Simulation summary

We ran TM on a neutral P vacancy in CaPt3P in I4mm (25-atom cell, from the pure elements) (remark: doubtful: it includes the strain energy of another functional's geometry) and found that its formation enthalpy is 2.83 eV.
We ran MACE-MPA-0 (machine-learned potential) on a Sbᵢ× center in EuCuSb in P6₃/mmc, No. 194 (24-atom supercell, elemental reference states) and found that its formation enthalpy is 1.98 eV.
We ran r2SCAN+SOC on an Y_Sc× center in YScCu in P4/nmm, No. 129 (24-atom supercell, elemental reference states) (remark: doubtful: it includes the strain energy of another functional's geometry) and found that its formation enthalpy is 0.37 eV.
When a V_Cd× center (site 7 of 8) in Cd₈S₆SeTe in R3m, No. 160 (48-atom supercell, elemental reference states) is calculated with PET-MAD-S 1.6 (machine-learned potential), the formation enthalpy is 3.94 eV.
We ran rMS-RPBEl on a S_Pd× center (6-fold site) in Pd₃S₄ in Fd-3m, No. 227 (in the sulfur-rich limit, using a cell of 56 atoms) (remark: doubtful: it includes the strain energy of another functional's geometry) and found that its formation enthalpy is 2.57 eV.
We ran PBEsol on a V_Hf× center in HfBr₂I₂ in P2/c, No. 13 (30-atom supercell, elemental reference states) (remark: doubtful: it includes the strain energy of another functional's geometry) and found that its formation enthalpy is 7.50 eV.
When a neutral O vacancy (5-fold site) in SrAuO2 in C2/m (24-atom cell, from the pure elements) is calculated with SevenNet-0 (machine-learned potential), the formation enthalpy is 2.29 eV.
When a neutral Bi-on-Pd antisite (site 7 of 7) in Pd14CuBi in Amm2 (32-atom cell, from the pure elements) is calculated with PBEsol, the formation enthalpy is -0.57 eV.
When a V_Sn× center in Tl₂Sn₂S₃ in C2/c, No. 15 (28-atom supercell, elemental reference states) is calculated with PBEsol, the formation enthalpy is 1.46 eV.
We ran r2SCAN+rVV10 on a V_Ag× center (site 1 of 2) in Ag₂MnAlS₄ in I-4, No. 82 (32-atom supercell, elemental reference states) and found that its formation enthalpy is 1.27 eV.
When a neutral Ta vacancy in NaBi2TaO6 in R3 (40-atom cell, from the pure elements) is calculated with MACE-MPA-0 (machine-learned potential), the formation enthalpy is 12.19 eV.
When a neutral B interstitial in SrNb5O8 in P4/m (28-atom cell, from the pure elements) is calculated with PBEsol, the formation enthalpy is 0.16 eV.